{"compound": "SnMgSTe", "space_group": "P4/mmm", "system": "external pressure of 1.5 GPa", "method": "PBE", "a-axis length [Å]": 4.099, "lattice constant c [Å]": 6.036, "density ρ [g cm⁻³]": 4.955, "average nearest-neighbor distance ⟨dNN⟩ [Å]": 2.899}